First-principles data

Formula	Space group	System	Theory	Remark	Result
alpha-quartz silicon dioxide	P3_221, No. 154	complex of substitutional aluminum on the silicon site and substitutional arsenic on the silicon site, charge +1, spin 1/2, about C1 symmetry, nucleus: O with 1 Si at 1.61 Å and 1 Al at 1.70 Å, 2.72 Å from the atom with the most spin	r2SCAN on HSE06 geometries	HSE06, which gave the structure, may spread the hole too far	quadrupolar coupling constant χ of oxygen-17 -2.67 MHz; spin density integrated over the atom's Voronoi cell 0.139 electrons
hafnia (HfO2)	Pca2_1, No. 29	substitutional silicon on the hafnium site, charge -1, spin 1/2, about C1 symmetry, nucleus: O with 1 Si at 1.68 Å and 2 Hf at 2.17 to 2.22 Å, 1.68 Å from the atom with the most spin	DD-PBE0 on HSE06 geometries	the electron may be partly the host's own; the sign means little, as η is near 1	quadrupolar coupling constant χ of oxygen-17 3.23 MHz
α-Al2O3	R-3c	vacancy of O, charge -1, spin 1/2, about C1 symmetry, nucleus: O with 4 Al at 1.81 to 2.02 Å, 4.29 Å from the atom with the most spin	r2SCAN on HSE06 geometries	this charge is never the stable one	quadrupolar coupling constant χ of oxygen-17 2.34 MHz; spin density integrated over the atom's Voronoi cell 0.059 electrons